Computed values

According to r²SCAN, MgMo2Si2 (P4/mbm, No. 127) has a density of states N(E) averaged over approximately E_F ± 0.2 eV of 0.144 states/eV per atom.
According to RPA@r²SCAN, ZrZnAlIn (Pmmm, No. 47) has an energy relative to the composition-weighted average of ZrZnAl2 and ZrZnIn2 in their P4/mmm forms of 28.05 meV atom⁻¹.